{"formula": "Ta(CH3)Cl2 on N-terminated ε-TaN(10-11)", "xc": "rev-vdW-DF2", "Bader net charge Q_ads [e]": -0.22, "ΔΦ (after minus before adsorption) at one adsorbate per 1.12 nm² [eV]": -0.10, "highest-frequency harmonic mode of the adsorbate [cm-1]": 2978}
{"formula": "atomic H adsorbed on Ni-terminated δ-Ni2Si(100) (axes b < a < c) precovered with 15.3 Si per nm²", "case": "1.05 nm² cell", "xc": "rev-vdW-DF2", "Bader net charge Q_ads [e]": -0.62, "adsorption-induced work function change [eV]": 0.07, "highest-frequency harmonic mode of the adsorbate [cm-1]": 2004}
{"formula": "CHCHCHCHCH on Ir(100)", "xc": "rev-vdW-DF2", "remark": "some starts fell apart, so it may be short-lived", "Bader net charge Q_ads [e]": -0.47, "ΔΦ (after minus before adsorption) at one adsorbate per 1.19 nm² [eV]": -0.78, "highest-frequency harmonic mode of the adsorbate [cm-1]": 3008}
{"formula": "Co(acac)3 adsorbed on Co/Si-terminated CoSi(100) precovered with 20.5 Co per nm²", "case": "1.56 nm² cell, acac: acetylacetonate", "xc": "rev-vdW-DF2", "Bader net charge Q_ads [e]": -1.35, "adsorption-induced work function change [eV]": -1.37, "highest-frequency harmonic mode of the adsorbate [cm-1]": 3118}
{"formula": "SiMe3Cl adsorbed on InP(100)-(2×2), ending in P dimers with one H each", "case": "adsorbed without dissociation, 0.72/nm²", "xc": "r²SCAN+rVV10", "sum of the net atomic Bader charges over the adsorbate [e]": -0.02, "vacuum level shift upon adsorption [eV]": -0.55}
{"formula": "Zn(C2H5)2* on Br-precovered Mo(110), 5.3 Br nm⁻²", "case": "slab cell with a surface area of 1.12 nm²", "xc": "rev-vdW-DF2", "remark": "the layer rearranges into a higher form than its reference, and a lower one may exist", "Bader net charge Q_ads [e]": -0.26, "adsorption-induced work function change [eV]": -0.20, "highest-frequency harmonic mode of the adsorbate [cm-1]": 3001}
{"formula": "Hf(MeCp)(CH3) adsorbed on Hf/N-terminated HfN(100)", "xc": "rev-vdW-DF2", "Bader net charge Q_ads [e]": -0.15, "ΔΦ (after minus before adsorption) at one adsorbate per 1.03 nm² [eV]": 0.05, "highest-frequency harmonic mode of the adsorbate [cm-1]": 3146}
{"formula": "B2H6 adsorbate on a bare β-Si3N4(0001) slab", "case": "adsorbed without dissociation, 0.67/nm²", "xc": "r²SCAN+rVV10", "remark": "the surface is metastable, as it has a lower form; at best metastable, as a reacted form is lower in r2SCAN+rVV10", "sum of the net atomic Bader charges over the adsorbate [e]": 0.00, "vacuum level shift upon adsorption [eV]": -0.43}
{"formula": "BCl3 on an initially clean (100) surface of TaC", "case": "adsorbed without dissociation, 0.78/nm²", "xc": "r²SCAN+rVV10", "sum of the net atomic Bader charges over the adsorbate [e]": -0.12, "work function change upon adsorption [eV]": 0.42}
{"formula": "COOH adsorbed on Rh(211) precovered with 1.7 hfac per nm²", "case": "1.78 nm² cell, hfac: hexafluoroacetylacetonate", "xc": "rev-vdW-DF2", "remark": "the layer has a lower arrangement that the search missed; the search may have missed a lower arrangement of the layer", "Bader net charge Q_ads [e]": -0.17, "adsorption-induced work function change [eV]": 0.05, "highest-frequency harmonic mode of the adsorbate [cm-1]": 3340}
{"formula": "CH3C(CH2)C(CH3)CH3 adsorbate on the Al/Ru-terminated RuAl(110) facet", "xc": "rev-vdW-DF2", "Bader net charge Q_ads [e]": -0.44, "ΔΦ (after minus before adsorption) at one adsorbate per 1.01 nm² [eV]": -0.84, "highest-frequency harmonic mode of the adsorbate [cm-1]": 3023}
{"formula": "AlH(hfac) adsorbed on Al/Cu-terminated η2-CuAl(001) (axes b < c < a)", "case": "hfac: hexafluoroacetylacetonate", "xc": "rev-vdW-DF2", "remark": "some starts fell apart, so it may be short-lived", "Bader net charge Q_ads [e]": -1.24, "ΔΦ (after minus before adsorption) at one adsorbate per 1.48 nm² [eV]": 0.49, "highest-frequency harmonic mode of the adsorbate [cm-1]": 3102}